First-principles data

With r²SCAN, we obtain for rubidium potassium sulfide (RbKS) (space group Pnma) a decomposition energy for release of solid S of 3.69 eV per S atom and a weight loss as sulfur in the first decomposition step of 10.2 %.
With r2SCAN+rVV10, we obtain for AgPS3 (space group C2/m) a decomposition energy for release of solid S of 0.13 eV per S atom and a weight loss as sulfur in the first decomposition step of 3.4 %.
Calculations on cesium sodium sulfide (CsNaS) (space group P4/nmm) with r²SCAN yield a decomposition energy for release of solid S of 3.88 eV per S atom and a weight loss as sulfur in the first decomposition step of 17.1 %.
Calculations on Cu2GaS3 (space group Cc) with r2SCAN+rVV10 yield a decomposition energy for release of solid S of 0.61 eV per S atom and a weight loss as sulfur in the first decomposition step of 3.6 %.